Simulation summary

bare Ru(0001), reaction [C4H8S]H* + RuO4 → [C4H8S]ORuO2(OH)* at a full inhibitor layer of butanethiol (bound by BuSH → C4H9S* + ½ H2; 5.7 per nm²), 1.57 nm² cell, gas at 10 Pa | transition-state theory on optB88-vdW//r2SCAN+rVV10 (remark: not checked against measurements; each molecule is taken to wait as the bound ion; the adsorbed precursor is ionized, so this holds only at about one per cell; with estimated vibrations) | lg(k/s⁻¹) for the reaction starting from the adsorbed state, 250 °C: -1.1
a-HfO2 with a surface OH coverage of 6.7 per nm², reaction InCp → In* + C5H5* (InCp = (cyclopentadienyl)indium), 10 Pa gas pressure, 1.19 nm² cell | transition-state theory on optB88-vdW//r2SCAN+rVV10 (remark: r2SCAN+rVV10 missed its lab check on sticking probabilities; one patch of a glass that a learned potential made; with estimated vibrations) | lg(k/s⁻¹) for the reaction starting from the adsorbed state, 250 °C: 6.7